DFT results

MACE-MPA-0 (machine-learned potential) run on CoPtIr₂Si₄ (space group #6) (remark: without LO-TO splitting) finished: top zone-centre optical mode = 425 cm^-1
DFT-LDA run on InMgLi₂ (space group #225) finished: E_form = -0.29 eV/atom
GGA-PBEsol run on W₂CrCN₂ (space group #38), uniaxial [100] strain of +1%, laterally clamped finished: mean nearest-neighbour distance = 2.133 angstrom, minimum first-shell distance around C = 2.167 angstrom, first-shell C bond distance (max.) = 2.169 angstrom
WC run on Os4HgPb (space group P-6m2) finished: net magnetization = 0.05 μB per atom
GGA-PBE run on ordered MgSe₀.₂₅Te₀.₇₅ (space group #156) finished: E_form = -0.96 eV/atom
GGA-PBE run on CsCl-type LiAu finished: theoretical Eg = 0.00 eV
DFT-LDA run on MoSeTe (space group #186) finished: mean atomic volume = 21.6 A^3/atom
GGA-PBEsol run on NbHf₃O₈ (space group #115), +2% biaxial strain parallel to (001) (remark: doubtful: the average over energy may be far from the value at the Fermi level itself, and can even change the other way) finished: average DOS within approximately ±0.4 eV of the Fermi level = 0.253 states/eV per atom
Stillinger-Weber (force field) run on ZnHgSeTe (space group Pmm2), +0.5% biaxial strain in the (100) plane finished: minimum optical phonon frequency ω_min at the Γ point (imaginary modes negative) = 79.43 cm^-1
DFT-LDA run on WC-type MoC, ε_[0001] = -0.5%, uniaxial finished: mean atomic volume = 9.9 A^3/atom
GGA-PBE run on Co₂Pd₂GeSi (space group #187) (remark: not the ground state; doubtful) finished: net magnetization = 0.38 μB per atom
GGA-PBEsol run on GeSi₅C₆ (space group #156), keeping the SnSi₅C₆ lattice finished: hole eff. mass (directional harmonic avg.) = 0.580 m_e